Calculated properties

| Formula | System | Method | Remark | Most negative segregation energy from an interstitial site in bulk CuAl2 (negative if segregation is favoured) [eV] |
|---|---|---|---|---|
| interstitial O at the coincidence heterointerface joining Al-terminated θ-phase CuAl2(001) to N-terminated WC-structured TaN(0001) | area per solute 1.08 nm², supercell with 3:15 surface cells, rotation angle 15°, in-plane strains in TaN of 0.1% and -3.7% | r²SCAN | not checked against measurements; an idealized interface, with no sites tried inside the TaN | -0.85 |